DFT results

Formula; System; Functional; Remark; Result
amorphous SiO2 surface with an OH density of 4.1 nm⁻²; full inhibitor layer of 3-hexyne (bound by hexyne + H* → C6H11*), grafting density 3.4 molecules/nm², 1.45 nm² simulation cell; optB88-vdW//r2SCAN+rVV10; "r2SCAN+rVV10 missed its lab check on layers' densities and losses; one patch of a glass that a learned potential made; the slab has a lower form; this layer may not form"; mean reaction energy per molecule -1.58 eV
amorphous HfO2 with 6.7 F per nm²; full inhibitor layer of (dimethylamino)trimethylsilane (bound by SiMe3(NMe2) + F* → C2H6N* + SiC3H9F), 1.19 nm² cell, 2.5 molecules per nm²; HSE06-D3(BJ)//r2SCAN+rVV10; "r2SCAN+rVV10 missed its lab check on layers' densities and losses; another form might fill its gaps; one patch of a glass that a learned potential made; the slab has a lower form; this layer may not form"; "mean reaction energy per molecule -0.23 eV; reaction energy for returning the most weakly bound molecule to the layer -0.09 eV"
TiN(100) (clean surface); full inhibitor layer of butylphosphonic acid (bound by BuPO3H2 → PC4H10O3* + ½ H2), grafting density 5.6 molecules/nm², 1.78 nm² simulation cell; rev-vdW-DF2//r2SCAN+rVV10; "r2SCAN+rVV10 missed its lab check on layers' densities and losses; its electronic state is in doubt"; "mean reaction energy per molecule -3.11 eV; reaction energy for returning the most weakly bound molecule to the layer -3.02 eV"
bare W(110); full inhibitor layer of methoxytrimethylsilane (bound by SiMe3(OMe) → SiC4H11O* + ½ H2), 1.48 nm² cell, 2.7 molecules per nm²; RPBE//r2SCAN+rVV10; "r2SCAN+rVV10 missed its lab check on layers' densities and losses; a molecule has in effect broken"; "mean reaction energy per molecule 0.72 eV; reaction energy for returning the most weakly bound molecule to the layer 1.03 eV"
amorphous Al2O3 surface with an OH density of 7.2 nm⁻²; full inhibitor layer of butylphosphonic acid (bound by BuPO3H2 + OH* → PC4H10O3* + H2O), grafting density 5.4 molecules/nm², 1.11 nm² simulation cell; HSE06-D3(BJ)//r2SCAN+rVV10; "r2SCAN+rVV10 missed its lab check on layers' densities and losses; one patch of a glass that a learned potential made; the slab has a lower form"; "mean reaction energy per molecule -1.30 eV; reaction energy for returning the most weakly bound molecule to the layer -1.35 eV"
clean Ru(0001); full inhibitor layer of 1-hexene (bound by BuCHCH2 → C6H11* + ½ H2), grafting density 4.4 molecules/nm², 1.57 nm² simulation cell; optB88-vdW//r2SCAN+rVV10; "r2SCAN+rVV10 missed its lab check on layers' densities and losses; the full layer's count is a toss-up"; "mean reaction energy per molecule -1.27 eV; reaction energy for returning the most weakly bound molecule to the layer -1.23 eV"
NiSi(010) (bare, space group Pnma, shortest axis b); full inhibitor layer of butanethiol (bound by BuSH → C4H9S* + H*), grafting density 4.4 molecules/nm², 1.13 nm² simulation cell; r2SCAN+rVV10; "this method missed its lab check on layers' densities and losses; the slab has a lower form"; "mean reaction energy per molecule -1.97 eV; reaction energy for returning the most weakly bound molecule to the layer -1.72 eV"
clean Cu(111); full inhibitor layer of methoxytrimethylsilane (bound by SiMe3(OMe) → SiC4H11O* + ½ H2), grafting density 2.7 molecules/nm², 1.48 nm² simulation cell; rev-vdW-DF2//r2SCAN+rVV10; "r2SCAN+rVV10 missed its lab check on layers' densities and losses; the full layer is bonded otherwise than a lone molecule; the full layer is unfavourable at 200 °C and 100 Pa; this layer may not form"; "mean reaction energy per molecule 0.22 eV; reaction energy for returning the most weakly bound molecule to the layer 0.22 eV"
amorphous Si3N4 surface with 4.3 NH2 nm⁻² and 4.3 NH nm⁻²; full inhibitor layer of benzoic acid (bound by PhCOOH + NH2* → C7H5O2* + NH3), grafting density 4.3 molecules/nm², 1.16 nm² simulation cell; optB88-vdW//r2SCAN+rVV10; "r2SCAN+rVV10 missed its lab check on layers' densities and losses; one patch of a glass that a learned potential made; the slab has a lower form"; "mean reaction energy per molecule -0.94 eV; reaction energy for returning the most weakly bound molecule to the layer -0.81 eV"
clean Mo(110); full inhibitor layer of hexamethyldisilazane (bound by SiMe3(NHSiMe3) → SiC3H10N* + SiC3H9*), grafting density 1.3 molecules/nm², 1.54 nm² simulation cell; RPBE//r2SCAN+rVV10; r2SCAN+rVV10 missed its lab check on layers' densities and losses; "mean reaction energy per molecule -0.09 eV; reaction energy for returning the most weakly bound molecule to the layer 0.05 eV"
H-terminated Si(100)-(2×1), one H per surface dimer atom; full inhibitor layer of butylphosphonic acid (bound by BuPO3H2 + H* → PC4H10O3* + H2), grafting density 5.1 molecules/nm², 1.18 nm² simulation cell; r2SCAN+rVV10; "this method missed its lab check on layers' densities and losses; this layer may not form"; "mean reaction energy per molecule -1.53 eV; reaction energy for returning the most weakly bound molecule to the layer -1.23 eV"
Cu2O(100) with 5.6 bridging OH/nm² (model of native copper oxide); full inhibitor layer of butylphosphonic acid (bound by BuPO3H2 + OH* → PC4H10O3* + H2O), grafting density 5.6 molecules/nm², 1.43 nm² simulation cell; HSE06-D3(BJ)//r2SCAN+rVV10; r2SCAN+rVV10 missed its lab check on layers' densities and losses; "mean reaction energy per molecule -1.27 eV; reaction energy for returning the most weakly bound molecule to the layer -1.28 eV"
wurtzite-type CoO(0001) surface with a bridging OH coverage of 5.7 nm⁻² (model of the native oxide of Co); full inhibitor layer of aniline (bound by aniline + OH* → C6H6N* + H2O), grafting density 3.6 molecules/nm², 1.40 nm² simulation cell; optB88-vdW//r2SCAN+rVV10; "r2SCAN+rVV10 missed its lab check on layers' densities and losses; this method nearly closes the oxide's gap"; mean reaction energy per molecule -0.19 eV